Calculated properties

- amorphous SiO2 with 4.1 OH/nm², band of the Si-O stretch of OH bonded to Si (3 modes per cell) at the reacting site before the step O-H* + O-Hf(OH)3* → (O)2Hf(OH)2* + H2O (earlier: HfCl4 binds at O-H and loses Cl as HCl, then H2O replaces the grafted group's Cl with OH, releasing HCl (three times)), 1.5 nm² cell: GGA-PBEsol (remark: such values missed their lab check in r2SCAN+rVV10; one small patch, and a learned potential made the glass) ω_harm (intensity-weighted mean) 962 cm-1
- wurtzite GaN [P63mc], Ca on Ga's site next to interstitial F, charge -2, Cs symmetry, local vibrational mode: the 7th highest of 8 found about its light atoms, in a phonon gap: r²SCAN (remark: its lab check passed, but had no case like this; further local modes may be missing) harmonic wavenumber 387 cm-1
- NH2/NH-terminated β-Si3N4(0001) (6.0 NH2 nm⁻², 6.0 NH nm⁻²), band of the symmetric Si-N stretch of NH bonded to two Si (mixed with the motion of the slab's own bonds; one mode per cell) at the reacting site after the step N-H* + SiCl4 → N-SiCl3* + HCl, 1.5 nm² cell: GGA-PBEsol (remark: such values missed their lab check in r2SCAN+rVV10; the product may have lower forms; less sure, as it couples to atoms that were held) harmonic wavenumber 782 cm-1
- monoclinic HfO2(001) after amination, bearing bridging NH2 at 3.8 nm⁻² and bridging OH at 3.8 nm⁻², band of the twist of NH2 bonded to two Hf (one mode per cell) at the reacting site after the step N-H* + MoO2Cl2 → N-MoO2Cl* + HCl, 1.1 nm² cell: GGA-PBEsol (remark: such values missed their lab check in r2SCAN+rVV10; the product may have lower forms) harmonic wavenumber 672 cm-1
- (001) face of silicon (2×1 structure, rest of the surface covered with H), band of the antisymmetric Ge-H stretch of GeH2 bonded to Ge and Si (one mode per cell) at the reacting site after the step Ge2H6(g) → Ge2H5* + H* (at the two atoms of one dimer (bare Si and bare Si)), 2.4 nm² cell: rev-vdW-DF2 (remark: the product may have lower forms) harmonic wavenumber 2033 cm-1
- adsorbate-free Ru(0001), band of the rock of CH3 bonded to Ru and Si (mixed with the rock of CH3 bonded to Si; the 3rd highest in wavenumber of 3 such; 3 modes per cell) at the reacting site after the step SiHMe3 → SiMe3* + H*, 1.0 nm² cell: GGA-PBEsol (remark: such values missed their lab check in r2SCAN+rVV10; the product may have lower forms) ω_harm (intensity-weighted mean) 685 cm-1
- hydroxylated (0001) surface of α-Al2O3 at a bridging OH coverage of 15.3 nm⁻², band of the O-H stretch of OH bonded to two Al (one mode per cell) at the reacting site after the step O-SiMe3* + Al2Me6 → O-Al2Me5* + SiMe4 (earlier: SiMe3(NMe2) binds at O-H and loses NMe2 as HNMe2), 1.4 nm² cell: r²SCAN+rVV10 (remark: such values missed their lab check in r2SCAN+rVV10; the product may have lower forms) harmonic wavenumber 3859 cm-1, anharmonic wavenumber estimated from a Morse potential 3672 cm-1, harmonic freq. (deuterated, H → D) 2809 cm-1
- AlN, N_i-N_i complex, charge +1, C1 symmetry, local vibrational mode: the 3rd highest of 3, shared by the defect's N and N: PBEsol at r²SCAN's lattice harmonic wavenumber 1114 cm-1
- InP, Mg_In-N_P complex, charge -1, C3v symmetry, local vibrational mode: the highest of 4, mainly a stretch of Mg-N: PBEsol at r²SCAN's lattice harmonic frequency calculated in the 64-atom host supercell with one k-point 444 cm-1
- ZnO, Al_Zn-V_Zn complex, charge -1, C1 symmetry, further mode above the host's phonon bands: the 2nd highest of 2 calculated, largest on an O with 3 Zn as neighbours: r²SCAN (remark: the defect has a further local mode, which wasn't calculated) harmonic wavenumber 630 cm-1
- adsorbate-free Mo(110), band of the antisymmetric W-F stretch of F bonded to Mo and W (2 modes per cell) at the reacting site before the step WF5* → WF4* + F* (earlier: WF6 dissociates at its bond to F), 1.1 nm² cell: rev-vdW-DF2 (remark: such values missed their lab check in r2SCAN+rVV10) ω_harm (intensity-weighted mean) 488 cm-1
- adsorbate-free Ir(111), band of the in-plane vibration of H bonded to three Ir (the lower in wavenumber of 2 such; one mode per cell) at the reacting site after the step Me* → CH2* + H* (earlier: Me is adsorbed alone), 1.0 nm² cell: r²SCAN+rVV10 (remark: such values missed their lab check in r2SCAN+rVV10; other bonds also changed, which the equation doesn't show; the product may have lower forms) harmonic wavenumber 603 cm-1, harmonic freq. (deuterated, H → D) 427 cm-1